Calculated properties

[GGA-PBEsol] cubic PbZr3O4F6 (space group Fm-3m, #225), V_F^{×} center, pure-element reservoirs, 28-atom supercell: E_f = 5.71 eV
[LDA] trigonal selenium (space group P3221, #154), V_Se^{×} center, pure-element reservoirs, 27-atom supercell (remark: doubtful: it includes the strain energy of another functional's geometry): E_f = 1.68 eV
[LDA] tetragonal HfSnSiGeO8 (space group I-4m2, #119), H_i^{×} center, pure-element reservoirs, 24-atom supercell (remark: doubtful: it includes the strain energy of another functional's geometry): E_f = 0.86 eV
[PET-OMat-S (machine-learned potential)] tetragonal HfZrSi2O8 (space group I-4m2, #119), Hf_Si^{×} center (site 1 of 2), pure-element reservoirs, 36-atom supercell: E_f = 0.95 eV
[MACE-MPA-0 (machine-learned potential)] orthorhombic InGa3Sb3As (space group Amm2, #38), V_Ga^{×} center (next to 2 As and 2 Sb), pure-element reservoirs, 32-atom supercell: E_f = 1.33 eV
[GGA-PBEsol] SnSiC2 (space group P3m1), neutral Sn vacancy (site 1 of 3), 36-atom cell, from the pure elements: E_f = 6.09 eV
[PET-OMAD-S (machine-learned potential)] cubic Sn3Ge5 (space group P-43m, #215), V_Sn^{×} center, 32-atom simulation cell, Ge-rich chemical potentials: E_f = 2.13 eV
[PBEsol+D3] triclinic Bi4S3Te3 (space group P-1, #2), Bi_i^{×} center, pure-element reservoirs, 30-atom supercell (remark: doubtful: it includes the strain energy of another functional's geometry): E_f = 1.01 eV